Calculated properties

compound	space group	system	functional	result
a single Na adatom on Hf(0001)	-	-	DFT-PBEsol	distance to the nearest Hf atom (at the easiest hop's saddle) 3.33 Å; height above the clean surface's outermost atom (at the easiest hop's saddle) 2.89 Å; magnitude of its Hirshfeld spin moment (at the easiest hop's saddle) 0.00 μB
cubic C	#227	Co<sub>C</sub> defect, charge -2, spin 3/2, about Td symmetry, nucleus: C with 4 C at 1.54 Å, 3.56 Å from the atom with the most spin, mean of 6 alike	DFT-HSE06	principal ¹³C hyperfine value (smallest in size) 0.42 MHz; principal ¹³C hyperfine value (middle in size) -0.69 MHz; principal ¹³C hyperfine value (largest in size) -0.77 MHz; core-polarization part of the isotropic ¹³C hyperfine coupling 0.04 MHz